Computed values

We ran r2SCAN, over all directions on elpasolite Cs2AgBiBr6 and found that its me* is 0.30 m₀.